Simulation summary

At the r²SCAN level, fcc Ir(111) with 3.9 Cl atoms per nm², deposited at random and annealed (mean of 2 samples, 102 Å² surface cell) (remark: not checked against measurements) shows a fraction of reflected electrons with conserved in-plane wavevector of 0.44 and a fraction of electron reflection that is interband of 0.49. According to RPBE//rev-vdW-DF2, SiH2N(CH3)2* → SiHN(CH3)2* + H* on the Si-terminated Mo5Si3(110) surface (remark: not checked against measurements) has an energy of reaction with all species adsorbed separately of -0.15 eV. According to PBEsol (partly with r2SCAN force constants) + T-matrix and Boltzmann transport, a P-on-O substitution (P_O) in beta-gallium sesquioxide (C2/m) (three-coordinate oxygen site (two Ga_tet neighbors), defect charge +1, P relaxed off-center, electron–phonon scattering not included, 1 × 10²⁰ defects per cm³, isotropic average) (remark: the same calculation in r2SCAN missed its lab check on dopants that give free carriers) has a phonon thermal conductivity at 300 K with the defect's mass mismatch but unchanged force constants of 16.8 W/(m·K). At the HSE06 level, interstitial H in amorphous Ga-Zn oxide (Ga:Zn = 2:1) (mean over 10 sites with 1 Ga around the site, Fermi level at the conduction band minimum, against ½H2) (remark: a learned potential made the glass; not checked against measurements) shows a defect formation energy for q = -1, with only the hydride counted at q = -1 of 0.55 eV. According to transition-state theory on r2SCAN+rVV10, tricarbonyl(trimethylenemethane)ruthenium adsorbed on a full inhibitor layer of ethanol (bound by EtOH → C2H5O* + ½ H2; 4.2 per nm²) on clean (111) facet of Pt (1.67 nm² supercell, gas pressure 10 Pa) (remark: not checked against measurements; the reference layer relaxed to a lower form; with estimated vibrations) has a log10(equilibrium coverage) of the molecularly adsorbed species at 250 °C, as a fraction of sites and with reactions neglected of -9.5. According to r2SCAN+rVV10 on rescaled r2SCAN geometries, the Cl interstitial (Cl_i) in titanium(III) nitride (Fm-3m) (energetically most favorable site, Cl supplied by HCl precursor, H2 given off) (remark: not checked against measurements; the small cell strains the interstitial, raising its energy) has a dissolution energy neglecting zero-point vibrations of 9.36 eV and a solution energy with zero-point vibrational energy (ZPVE) evaluated at the r2SCAN level of 9.37 eV. At the r²SCAN level, a free-standing 0.55 nm thick (0001) film of dipalladium silicide (P-62m) (film of 3 atomic layers at 300 K, two Pd/Si surface layers, each 1.75 Å from the adjacent Pd/Si layer as cleaved, current flow parallel to [11-20]) (remark: not checked against measurements) shows a ballistic conductance per unit width at E − EF = -0.2 eV of 2.76 G₀/nm, a ballistic conductance per unit width at E − EF = -0.1 eV of 3.54 G₀/nm, a ballistic conductance per unit width at E − EF = +0.1 eV of 6.65 G₀/nm and a ballistic conductance per unit width at E − EF = +0.2 eV of 6.42 G₀/nm. At the HSE06 level, a Si atom (bonded to 1 H at 1.46 Å and 3 O at 1.61 to 1.66 Å; 4.6 Å into the amorphous SiO2 from the interface at the Si face (0001) of 4H-SiC) in a stack of SiO2/4H-SiC (polar faces) (remark: one small model of the interface) shows a ground-state Si partial charge from intrinsic atomic orbitals of 1.55 e.